1. ordered Ga$_{0.5}$Al$_{0.5}$Bi (space group R3m, No. 160), (11$\bar{2}$0) face, film thickness 6.7 Å: N12 (remark: doubtful: it includes the strain energy of another functional's geometry) surface energy per unit area 0.35 J m-2